Computed values

Formula	Symmetry	Theory	Volume per atom [Å³ per atom]
Fe4Si	I4/m	r2SCAN	11.6